First-principles data

With DFT-r2SCAN, we obtain for a disordered solid solution of Mg<sub>0.625</sub>Cu<sub>0.375</sub>O in No. 225 (remark: The cell didn't keep the structure that is given, since it was strained by 5%, so its values are those of a distorted form) a mean magnitude of m<sub>s</sub>(Cu) inside atomic spheres of 0.65 μ_B and a mean magnitude of m<sub>s</sub>(O) inside atomic spheres of 0.07 μ_B.
With r²SCAN+rVV10, we obtain for a random alloy of Cd0.875Ti0.125S in P63mc a mean magnitude of m<sub>s</sub>(Ti) inside atomic spheres of 1.37 μ_B.
With DFT-r2SCAN, we obtain for a disordered solid solution of TaIr<sub>1.5</sub>Co<sub>1.5</sub> in No. 221 a mean magnitude of m<sub>s</sub>(Ta) inside atomic spheres of 0.18 μ_B and a mean magnitude of m<sub>s</sub>(Co) inside atomic spheres of 1.16 μ_B.
With r²SCAN+U, we obtain for a random alloy of ZnVAlO4 in I41/amd a mean magnitude of m<sub>s</sub>(V) inside atomic spheres of 1.51 μ_B.
With r²SCAN+rVV10, we obtain for a disordered solid solution of Zr<sub>0.952</sub>W<sub>0.048</sub>S<sub>2</sub> in No. 164 a mean magnitude of m<sub>s</sub>(W) inside atomic spheres of 0.95 μ_B.
With DFT-r2SCAN, we obtain for a disordered solid solution of LuGdO<sub>3</sub> in No. 206 a mean magnitude of m<sub>s</sub>(Gd) inside atomic spheres of 6.84 μ_B.
Calculations on a disordered solid solution of Ni<sub>0.667</sub>Zn<sub>2.333</sub>V<sub>2</sub>O<sub>8</sub> in No. 64 with r²SCAN+U yield a mean magnitude of m<sub>s</sub>(Ni) inside atomic spheres of 1.68 μ_B.
Calculations on a random alloy of Ga0.933Mn0.067Sb in F-43m with r²SCAN+rVV10 yield a mean magnitude of m<sub>s</sub>(Mn) inside atomic spheres of 4.10 μ_B.
With DFT-r2SCAN, we obtain for a disordered solid solution of Mn<sub>0.75</sub>Co<sub>0.25</sub>B in No. 62 a mean magnitude of m<sub>s</sub>(Co) inside atomic spheres of 0.83 μ_B, a mean magnitude of m<sub>s</sub>(Mn) inside atomic spheres of 2.10 μ_B and a mean magnitude of m<sub>s</sub>(B) inside atomic spheres of 0.09 μ_B.
With r²SCAN+rVV10, we obtain for a disordered solid solution of Pb<sub>0.25</sub>Mn<sub>0.75</sub>S in No. 225 a mean magnitude of m<sub>s</sub>(Mn) inside atomic spheres of 4.29 μ_B.
With r²SCAN+U, we obtain for a disordered solid solution of Y<sub>0.5</sub>Ca<sub>0.5</sub>TiO<sub>3</sub> in No. 62 a mean magnitude of m<sub>s</sub>(Ti) inside atomic spheres of 0.35 μ_B.
With DFT-r2SCAN, we obtain for a disordered solid solution of Co<sub>0.25</sub>Fe<sub>0.75</sub>B in No. 62 a mean magnitude of m<sub>s</sub>(Fe) inside atomic spheres of 1.97 μ_B and a mean magnitude of m<sub>s</sub>(Co) inside atomic spheres of 0.48 μ_B.
With r²SCAN+rVV10, we obtain for a random alloy of Hg0.933Ti0.067Se in F-43m a mean magnitude of m<sub>s</sub>(Ti) inside atomic spheres of 1.08 μ_B.
With DFT-r2SCAN, we obtain for a disordered solid solution of LaRh<sub>0.5</sub>Co<sub>1.5</sub>Ge<sub>2</sub> in No. 139 a mean magnitude of m<sub>s</sub>(Co) inside atomic spheres of 1.20 μ_B and a mean magnitude of m<sub>s</sub>(Rh) inside atomic spheres of 0.08 μ_B.
With r²SCAN+U, we obtain for a random alloy of LaTi0.75Cr0.25O3 in Pnma a mean magnitude of m<sub>s</sub>(Ti) inside atomic spheres of 0.62 μ_B and a mean magnitude of m<sub>s</sub>(Cr) inside atomic spheres of 2.38 μ_B.
With r²SCAN+U, we obtain for a random alloy of Ca0.875La0.125VO3 in Pnma a mean magnitude of m<sub>s</sub>(V) inside atomic spheres of 0.85 μ_B.